Calculated properties

Within DFT (r2SCAN), BaTiN2 (P21/c, No. 14) is found to have a density of 4.92 g/cm³, an energy above competing phases of 15 meV/atom and a cohesive energy of 5.58 eV/atom.